r2SCAN on HSE06 geometries gives Ge on Zr's site next to Nb on Zr's site in monoclinic ZrO2 in P21/c (charge -2, spin 1/2, about C1 symmetry, nucleus: Zr with 7 O at 2.05 to 2.28 Å, 3.42 Å from the atom with the most spin) (remark: hardly checked against measurements for such a metal; the isotropic part lacks core polarization; in a test radical the isotropic part was over 25% off the all-electron value) an anisotropic component (A∥ − A_iso)/2 of the ⁹¹Zr hyperfine tensor of -0.43 MHz.